Calculated properties

- freestanding (112)-oriented tetragonal ZrO<sub>2</sub> (P42/nmc) thin film with a thickness of 8 cation layers, indices based on a 3.6 × 3.6 × 5.2 Å unit cell, +3% in-plane biaxial strain, no adsorbates: HSE06 on r2SCAN+rVV10 geometries (remark: this method missed its lab check; it may have no barrier to the lower form; only metastable; the k-mesh can miss a band edge) ionization energy from the bulk VBM averaged over both surfaces 6.74 eV
- freestanding (101)-oriented tetragonal HfO<sub>2</sub> (P42/nmc) thin film with a thickness of 5 cation layers, Miller indices refer to a 3.6 × 3.6 × 5.2 Å cell, 2×1 supercell, clean surfaces: one-shot HSE06 on r2SCAN+rVV10 orbitals and geometries (remark: this method missed its lab check; the k-mesh can miss a band edge) ionization energy from the bulk VBM averaged over both surfaces 8.39 eV
- free-standing Hf<sub>0.5</sub>Zr<sub>0.5</sub>O<sub>2</sub> slab (parent phase: polar orthorhombic Pca21, orientation: (111), cation layers: 5), clean slab, biaxial strain of +1.5%, polar axis along c, alternating Hf/Zr layers: r2SCAN+rVV10 (remark: not checked against measurements; the k-mesh can miss a band edge) IP of the P+ surface 5.78 eV, ionization energy of the negative polar surface 7.06 eV, EA of the positively polarized surface 2.64 eV, electron affinity (negative polarization face) 3.92 eV, computed bandgap energy (counting any surface states) 3.14 eV